Within GGA-PBEsol, Be₃Mg₃SeTe₅ [P3m1] is found to have an energy of formation of -0.6 eV/atom.

Within PBEsol+D3(BJ), In2GaP3 [C2/m] (remark: doubtful: it includes the strain energy of another functional's geometry) is found to have an energy of formation of 0.0 eV/atom.

Within MACE-MPA-0 (machine-learned potential), Ca₃ScNSb₂ [Immm] is found to have an energy of formation of -1.2 eV/atom.

Within GGA-PBEsol, Ti₄RhCu [Cmmm] is found to have an energy of formation of -0.4 eV/atom.